Calculated properties

BaAg2NpBr8 [P-1]
functional: r2SCAN+rVV10
magnetization M: 0.25 μB/atom

C16H17N [P2_1]
functional: r2SCAN+rVV10
main component V_zz of the EFG tensor at N: -8.09 ×10²¹ V/m²
η_Q(N): 0.77
magnitude of the N quadrupole coupling constant: 4.00 MHz
highest N NQR frequency: 3.76 MHz

C6H16B10 [P-1]
functional: r2SCAN+rVV10
mean atoms-in-molecules (AIM) basin volume for C: 9.9 Å3
mean atoms-in-molecules (AIM) basin volume for H: 9.6 Å3
mean atoms-in-molecules (AIM) basin volume for B: 5.9 Å3

Cs2PbPoSe [P2_1/m]
functional: r2SCAN+rVV10
main component V_zz of the EFG tensor at Pb: -30.6 ×10²¹ V/m²
η_Q(Pb): 0.01
main component V_zz of the EFG tensor at Po: -60.9 ×10²¹ V/m²
η_Q(Po): 0.40
main component V_zz of the EFG tensor at Se: 23.5 ×10²¹ V/m²
η_Q(Se): 0.11

CrMn2Co [P4/mmm]
functional: r2SCAN
unscreened Drude plasma frequency ħω_p: 2.13 eV
smallest principal value of unscreened ħω_p: 1.55 eV
lowest-energy plasmon: 15.36 eV
solar energy absorption of an opaque layer: 47 %
T_vis of a 10 nm film: 19 %
hyperbolic window width: 0.00 eV

C6H4Cl2CuN2S [P21/m]
functional: r2SCAN+rVV10
main component V_zz of the EFG tensor at Cu: -12.7 ×10²¹ V/m²
η_Q(Cu): 0.06
magnitude of the Cu quadrupole coupling constant: 67.6 MHz
highest Cu NQR frequency: 33.8 MHz
main component V_zz of the EFG tensor at N: -4.34 ×10²¹ V/m²
η_Q(N): 0.95

CaAs2O6 [P6_3/mcm]
functional: r2SCAN
average net Bader charge per Ca atom: 1.69 e
average net Bader charge per As atom: 2.89 e
average net Bader charge per O atom: -1.24 e

Zr3RuGa3 [C2/m]
functional: r2SCAN
reflectivity at 450 nm: 46 %
reflectivity at 550 nm: 49 %
reflectivity at 633 nm: 52 %
reflectivity at 650 nm: 52 %

La2Rh4BiAs3 [P-4m2]
functional: r2SCAN
plasma energy: 2.99 eV
rms Fermi velocity ⟨v_F²⟩^(1/2): 3.31 ×10⁵ m/s
ρ·λ: 19.4 ×10⁻¹⁶ Ω m²
lowest Drude plasma frequency: 2.47 eV
ω_p,max: 3.22 eV
resistivity–mean free path product along the best axis: 16.5 ×10⁻¹⁶ Ω m²

EuMgPb2 [P4/mmm]
functional: r2SCAN
magnitude of the Mg quadrupole coupling constant: 1.02 MHz
highest Mg NQR frequency: 0.306 MHz
main component V_zz of the EFG tensor at Pb: -37.9 ×10²¹ V/m²
η_Q(Pb): 0.95

Rb2UPuSe6 [Fm-3m]
functional: r2SCAN+rVV10
density of states at the Fermi level: 0.31 per eV per atom

La4IrTe2S [P2/m]
functional: r2SCAN+rVV10
Te 5s electron count per atom (filled states): 1.6
occupied Te 5s band center relative to the Fermi level: -11.70 eV
Te 5p electron count per atom (filled states): 4.4
occupied Te 5p band center relative to the Fermi level: -3.38 eV
S 3p electron count per atom (filled states): 4.6
occupied S 3p band center relative to the Fermi level: -4.41 eV

Ti5RhGa6 [Immm]
functional: r2SCAN
volume per atom: 15.2 A^3/atom

YMgAuGa [F-43m], Mössbauer signal from 197Au nuclei
functional: r2SCAN
Au quadrupole splitting: 0.00 mm/s

Sc2ZrCo [P4/mmm]
functional: r2SCAN
ε_1 at 633 nm: 4.2
imaginary part of the relative permittivity at 633 nm: 21

CaRuGa2 [Cmcm]
functional: r2SCAN
E_f: -0.42 eV atom⁻¹

Ca2LaBiO6 [R-3]
functional: r2SCAN
G-modulus: 57.3 GPa
E-modulus: 147 GPa
Poisson's ratio ν: 0.28
volumetric mass density: 5.65 g/cc
bulk modulus B: 112 GPa
universal anisotropy factor A_U: 0.21

ZrTa3Ga2 [Fmm2]
functional: r2SCAN
C44: 87.9 GPa
C55: 141 GPa
C66: 146 GPa

Li2Ag2Al [C2/m]
functional: r2SCAN
density of states at the Fermi level: 0.33 per eV per atom

ZnGa12Al7 [R-3]
functional: r2SCAN
volumetric mass density: 5.10 g/cc

CaTiSi2O7 [C2]
functional: r2SCAN
average electron effective mass: 19.00 m_e

AgIn8Bi2 [C2/m]
functional: r2SCAN
C44: 6.6 GPa
C55: 5.0 GPa
C66: 5.3 GPa
C15: -5.8 GPa
C25: -0.7 GPa
C35: 0.5 GPa

LiHfPdIn [F-43m]
functional: r2SCAN shifted to the HSE06 gap
long-wavelength refractive index: 4.33
electronic dielectric constant: 18.7
optical constant n at 589 nm: 4.63
direct optical absorption onset E_onset at 1 μm⁻¹: 1.60 eV
calculated absorption onset relative to the band gap: 0.82 eV
direct optical absorption onset E_onset at 10 μm⁻¹: 1.61 eV

Pr2GaSbO7 [Imma]
functional: r2SCAN
electron effective mass along the a axis: 0.34 m_e
electron effective mass m_e* along the c direction: 0.37 m_e
electron effective mass along [010]: 0.38 m_e

Mg2Ti4O9 [P-3c1]
functional: r2SCAN+U shifted to the HSE06 gap
real part of the refractive index at 589 nm with the electric field perpendicular to c: 1.83
n (E ∥ c, λ = 589 nm): 0.34

Sr3Ni4P4 [Immm]
functional: r2SCAN
C11: 198 GPa
C12: 52.0 GPa
C13: 75.9 GPa
C22: 141 GPa
C23: 59.9 GPa
C33: 150 GPa

MgVO(PO4) [P-1]
functional: r2SCAN+U
magnetization M: 0.25 μB/atom

nickel(II) chromite (NiCr2O4) [Ima2]
functional: r2SCAN+U
main component V_zz of the EFG tensor at Ni: 5.99 ×10²¹ V/m²
η_Q(Ni): 0.12
magnitude of the Ni quadrupole coupling constant: 23.5 MHz
highest Ni NQR frequency: 11.8 MHz

strontium scandate (SrSc2O4) [Fd-3m]
functional: r2SCAN with spin–orbit coupling
electronic band gap at the r2SCAN+SOC level: 4.07 eV

RbY2AgS4 [Cmcm]
functional: r2SCAN+rVV10 shifted to the HSE06 gap
long-wavelength refractive index: 2.35
electronic dielectric constant: 5.50
optical constant n at 589 nm: 2.48
optical birefringence (λ → ∞): 0.080
birefringence (λ = 589 nm): 0.100
direct optical absorption onset E_onset at 1 μm⁻¹: 2.62 eV

Li4FePo3O12 [P2]
functional: HSE06
calculated direct gap E_g^dir: 1.15 eV

Ti2Ni2In [P4_2/mnm]
functional: r2SCAN
G-modulus: 63.6 GPa
E-modulus: 167 GPa
Poisson's ratio ν: 0.31
volumetric mass density: 7.40 g/cc
bulk modulus B: 150 GPa
universal anisotropy factor A_U: 0.07